First-principles data

Task: estimate the r2SCAN-D4//ωB97X-D3(BJ) result for the gas-phase protolysis RhCl(PF3)2 + (CH3)2NNH2 → Rh(CH3N(CH3)NH)(PF3)2 + HCl (remark: the same calculation in ωB97M-V missed its lab check on activation energies; the saddle lies below the separated products).
Answer: H(TS) − H(separated reactants) at 298 K on the singlet (S = 0) surface -66.2 kJ/mol

Task: estimate the PBE0-D3(BJ)//ωB97X-D3(BJ) result for the gas-phase protolysis SiF2(CH3)2 + HF → SiF3CH3 + CH4 (remark: the same calculation in ωB97M-V missed its lab check on activation energies).
Answer: H(TS) − H(separated reactants) at 298 K on the singlet (S = 0) surface 125.6 kJ/mol

Q: What does CCSD(T)//ωB97X-D3(BJ) give for the gas-phase reaction between MoOCl₄ and HBr yielding the addition product Mo(OH)BrCl₄ (remark: not checked against measurements; its basis overbinds saddles with such heavy atoms, so the barrier is probably too low)?
A: The H(TS) − H(separated reactants) at 298 K on the singlet (S = 0) surface is 107.9 kJ/mol.

Q: What does ωB97M-V//ωB97X-D3(BJ) give for the gas-phase protolysis YCp3 + HCl → YCp2Cl + CpH (remark: this method missed its lab check on activation energies)?
A: The H(TS) − H(separated reactants) at 298 K on the singlet (S = 0) surface is -5.3 kJ/mol.

Task: estimate the ωB97M-V//ωB97X-D3(BJ) result for the gas-phase reaction between MoOCl₃ and SiH₂Cl₂ yielding the addition product Mo(SiH₂ClO)Cl₄ (remark: not checked against measurements).
Answer: Δ‡H at 298 K (doublet PES, referenced to separated reactants) 57.8 kJ/mol

Q: What does r2SCAN-D4//ωB97X-D3(BJ) give for the gas-phase protolysis Ni(Me-amd)2 + N2H4 → Ni(Me-amd)(NH2NH) + HMe-amd (HMe-amd: N,N'-dimethylacetamidine, Me-amd: N,N'-dimethylacetamidinate) (remark: the same calculation in ωB97M-V missed its lab check on activation energies; the saddle lies below the separated products)?
A: The H(TS) − H(separated reactants) at 298 K on the singlet (S = 0) surface is -53.1 kJ/mol.

Q: What does PBE0-D3(BJ)//ωB97X-D3(BJ) give for the gas-phase reaction MoCp2 + Si(OH)2(OSiH3)2 → MoH(OSi(OH)(OSiH3)2)Cp2 (second reactant: a molecular model of a geminal silanol; surface modeled: silica) (remark: not checked against measurements)?
A: The TS enthalpy relative to isolated reactants (triplet surface, T = 298 K) is 68.2 kJ/mol.

Task: estimate the PW6B95-D3(BJ)//ωB97X-D3(BJ) result for the homogeneous gas reaction CoH(PF₃)₄ + H → Co(PF₃)₄ + H₂ (abstraction by H) (remark: the same calculation in ωB97M-V missed its lab check on activation energies; part of the path wasn't followed, so the barrier may be higher).
Answer: Δ‡H at 298 K (doublet PES, referenced to separated reactants) -81.7 kJ/mol

Task: estimate the CCSD(T)//ωB97X-D3(BJ) result for the gas-phase protolysis MoO2(CH3O)Br + CH3OH → MoO2(CH3O)2 + HBr (remark: the same calculation in ωB97M-V missed its lab check on activation energies; the saddle lies below the separated products; its basis overbinds saddles with such heavy atoms, so the barrier is probably too low).
Answer: H(TS) − H(separated reactants) at 298 K on the singlet (S = 0) surface 24.2 kJ/mol

Q: What does ωB97M-V//ωB97X-D3(BJ) give for the gas-phase protolysis Ru(Me-amd)2(CO)2 + H2O2 → Ru(Me-amd)(OOH)(CO)2 + HMe-amd (HMe-amd: N,N'-dimethylacetamidine, Me-amd: N,N'-dimethylacetamidinate) (remark: this method missed its lab check on activation energies; the saddle lies below the separated products)?
A: The H(TS) − H(separated reactants) at 298 K on the singlet (S = 0) surface is 21.2 kJ/mol.

Task: estimate the PBE0-D3(BJ)//ωB97X-D3(BJ) result for the protonolysis reaction RuF₅ + HN(CH₃)₂ → Ru(N(CH₃)₂)F₄ + HF in the gas phase (remark: the same calculation in ωB97M-V missed its lab check on activation energies).
Answer: ΔH_act at 298 K (quartet PES, separated reactants as zero) -108.2 kJ/mol

Q: What does r2SCAN-D4//ωB97X-D3(BJ) give for the vapor-phase conversion of MoOCl₄ and Ga(CH₃)₃ into MoO(CH₃)Cl₃ and Ga(CH₃)₂Cl by exchange of ligands (remark: not checked against measurements)?
A: The H(TS) − H(separated reactants) at 298 K on the singlet (S = 0) surface is -4.5 kJ/mol.

Q: What does r2SCAN-D4//ωB97X-D3(BJ) give for the gas-phase reaction MoCl5 + Si(OH)(NH2)3 → Mo(OSi(NH2)3)Cl4 + HCl (second reactant: a molecular model of a silanol on nitride; surface modeled: silicon nitride) (remark: not checked against measurements; another of the model's groups binds in the highest saddle, which may lie too low)?
A: The Δ‡H at 298 K (doublet PES, referenced to separated reactants) is -40.4 kJ/mol.

Task: estimate the r2SCAN-D4//ωB97X-D3(BJ) result for the gas-phase protolysis SiH2Cl2 + CH3CH2OH → SiHCl2OCH2CH3 + H2 (remark: the same calculation in ωB97M-V missed its lab check on activation energies).
Answer: H(TS) − H(separated reactants) at 298 K on the singlet (S = 0) surface 89.8 kJ/mol

Q: What does r2SCAN-D4//ωB97X-D3(BJ) give for the gas-phase protolysis Cu(P(CH3)3)(acac) + HCl → Cu(P(CH3)3)Cl + Hacac (Hacac: acetylacetone (enol), acac: acetylacetonate) (remark: the same calculation in ωB97M-V missed its lab check on activation energies)?
A: The H(TS) − H(separated reactants) at 298 K on the singlet (S = 0) surface is -30.0 kJ/mol.

Task: estimate the r2SCAN-D4//ωB97X-D3(BJ) result for the gas-phase protolysis of Si(CH₃)₃(N(CH₃)₂) by PH₃ to CH₃Si(CH₃)₂PH₂ + HN(CH₃)₂ (remark: the same calculation in ωB97M-V missed its lab check on activation energies).
Answer: H(TS) − H(separated reactants) at 298 K on the singlet (S = 0) surface 136.2 kJ/mol

Q: What does PBE0-D3(BJ)//ωB97X-D3(BJ) give for the gas-phase abstraction Rh(EtCp)(cod) + CH3 → Rh(cyclo[C(CH2CH2)CHCHCHCH])(cod) + CH4 (cod: 1,5-cyclooctadiene) (remark: the same calculation in ωB97M-V missed its lab check on activation energies)?
A: The Δ‡H at 298 K (doublet PES, referenced to separated reactants) is 39.4 kJ/mol.

Task: estimate the CCSD(T)//ωB97X-D3(BJ) result for the gas-phase protolysis SiH3N(CH3)2 + HBr → SiH2BrN(CH3)2 + H2 (remark: the same calculation in ωB97M-V missed its lab check on activation energies; its basis overbinds saddles with such heavy atoms, so the barrier is probably too low).
Answer: H(TS) − H(separated reactants) at 298 K on the singlet (S = 0) surface 109.8 kJ/mol

Q: What does ωB97M-V//ωB97X-D3(BJ) give for the vapor-phase conversion of TaH₂(CH₃)Cl₂ and SiH₄ into TaH₃Cl₂ and SiH₃CH₃ by exchange of ligands (remark: not checked against measurements)?
A: The H(TS) − H(separated reactants) at 298 K on the singlet (S = 0) surface is 82.1 kJ/mol.

Q: What does PW6B95-D3(BJ)//ωB97X-D3(BJ) give for the gas-phase oxidative addition Pt(CH3)2(cod) + N2H4 → Pt(CH3)2(NH2)2(cod) (cod: 1,5-cyclooctadiene) (remark: the same calculation in ωB97M-V missed its lab check on activation energies; spin-contaminated)?
A: The H(TS) − H(separated reactants) at 298 K on the singlet (S = 0) surface is 259.4 kJ/mol.

Q: What does CCSD(T)//ωB97X-D3(BJ) give for the gas-phase proton-transfer reaction ZrCl₃F + HF → ZrCl₂F₂ + HCl (remark: the same calculation in ωB97M-V missed its lab check on activation energies; its basis overbinds saddles with such heavy atoms, so the barrier is probably too low)?
A: The H(TS) − H(separated reactants) at 298 K on the singlet (S = 0) surface is -0.9 kJ/mol.

Q: What does ωB97M-V//ωB97X-D3(BJ) give for the gas-phase proton-transfer reaction NbCl₅ + PH₃ → Nb(PH₂)Cl₄ + HCl (remark: this method missed its lab check on activation energies)?
A: The H(TS) − H(separated reactants) at 298 K on the singlet (S = 0) surface is 83.8 kJ/mol.

Q: What does ωB97M-V//ωB97X-D3(BJ) give for the gas-phase protolysis Ru(Me-amd)2(CO)2 + CH3CH(CH3)OH → Ru(CH3CH(CH3)O)(Me-amd)(CO)2 + HMe-amd (HMe-amd: N,N'-dimethylacetamidine, Me-amd: N,N'-dimethylacetamidinate) (remark: this method missed its lab check on activation energies; the saddle lies below the separated products)?
A: The H(TS) − H(separated reactants) at 298 K on the singlet (S = 0) surface is 25.4 kJ/mol.

Q: What does PBE0-D3(BJ)//ωB97X-D3(BJ) give for the oxidative addition reaction Rh(Me-amd)(CO)₂(g) + CH₃OH(g) → RhH(Me-amd)(CH₃O)(CO)₂(g) (Me-amd: N,N'-dimethylacetamidinate) (remark: the same calculation in ωB97M-V missed its lab check on activation energies)?
A: The H(TS) − H(separated reactants) at 298 K on the singlet (S = 0) surface is 171.5 kJ/mol.